DFT results

alpha-quartz SiO2 [P3_221], Mg-Mg pair (Mg_Si–Mg_Si), charge -1, spin 1/2, about C1 symmetry, nucleus: Mg with 4 O at 1.83 to 2.25 Å, part of the defect, 2.25 Å from the atom with the most spin | r2SCAN on HSE06 geometries | ²⁵Mg NQCC: 18.7 MHz | spin density integrated over the atom's Voronoi cell: -0.004 electrons
beta-Ga2O3 [C2/m], Mg-Mg pair (Mg_Ga–Mg_Ga), charge 0, spin 1, on the Ga site with 4 O at a mean 1.84 Å and the Ga site with 6 O at a mean 2.00 Å, about C1 symmetry, nucleus: Mg with 6 O at 2.01 to 2.13 Å, part of the defect, 2.08 Å from the atom with the most spin | r2SCAN on HSE06 geometries | ²⁵Mg NQCC: -3.98 MHz | spin density integrated over the atom's Voronoi cell: -0.005 electrons
HfO2 [Pca21], Mg on Hf's site next to Ta on Hf's site, charge 0, spin 1/2, about C1 symmetry, nucleus: Mg with 7 O at 2.10 to 2.44 Å, part of the defect, 2.1 Å from the atom with the most spin | PBEsol on HSE06 geometries (remark: this charge is never the stable one; the electron may be partly the host's own) | ²⁵Mg NQCC: 8.37 MHz | spin density integrated over the atom's Voronoi cell: -0.004 electrons
B1 MgO, Mn-on-Mg substitution, charge +2, spin 3/2, about Oh symmetry, nucleus: Mg with 6 O at 2.06 to 2.13 Å, 3.0 Å from the atom with the most spin, mean of 12 alike | PBEsol on HSE06 geometries | ²⁵Mg NQCC: -1.93 MHz | spin density integrated over the atom's Voronoi cell: 0.003 electrons
monoclinic ZrO2 [P2_1/c], Ta-Mg pair (Ta_Zr–Mg_Zr), charge 0, spin 1/2, about C1 symmetry, nucleus: Mg with 6 O at 2.08 to 2.24 Å, part of the defect, 2.18 Å from the atom with the most spin | HSE06 hybrid DFT (remark: this charge is never the stable one; the sign means little, as η is near 1) | ²⁵Mg NQCC: -4.72 MHz | η: 0.90
β-Si3N4, Si-Mg pair (Si_N–Mg_Si), charge 0, spin 1/2, on the N site with 3 Si at a mean 1.73 Å, about Cs symmetry, nucleus: Mg with 3 N at 2.12 to 2.18 Å and 1 Si at 2.45 Å, part of the defect, 2.53 Å from the atom with the most spin | HSE06 hybrid DFT | ²⁵Mg NQCC: -17.1 MHz | η: 0.76 | spin density integrated over the atom's Voronoi cell: 0.133 electrons | PAW-sphere s spin population of the atom: -0.001 electrons | atomic p spin population ρp (PAW sphere): 0.021 electrons | integrated d spin density inside the atomic PAW sphere: 0.013 electrons